Simulation summary

Co2FeOsO6 (space group R3, #146) by r2SCAN+U → formation energy -1.36 eV per atom
(C6H16O3N2)Cl2·H2O (space group P1, #1) by r2SCAN+rVV10 → formation energy -0.58 eV per atom
ZrWTe4 (space group C2/m, #12) by r2SCAN+rVV10 → formation energy -0.48 eV per atom
NbVF6 (space group P-1) by r2SCAN+U → formation energy -3.18 eV per atom
Ta4Nb2Mn7 (space group R-3m, #166) by r2SCAN → formation energy -0.06 eV per atom
GaSi3 (space group P-3m1), no spin by r2SCAN → formation energy 0.03 eV per atom
MgTi(BO3)2 (space group R-3, #148) by r2SCAN → formation energy -2.92 eV per atom
Y2TaO5 (space group P-1, #2) by r2SCAN → formation energy -3.58 eV per atom
MgSiP2 (space group P4_12_12, #92) by r2SCAN → formation energy -0.46 eV per atom
ScTi3Sb4 (space group Fmmm, #69) by r2SCAN+rVV10 → formation energy -0.70 eV per atom
Fe7Co8Sn (space group Pm-3m) by r2SCAN → formation energy -0.16 eV per atom
HfO2 (space group Pa-3, #205) by r2SCAN → formation energy -3.65 eV per atom; vs lab value: HfO2 (phase not stated): formation enthalpy = -1094 kJ/mol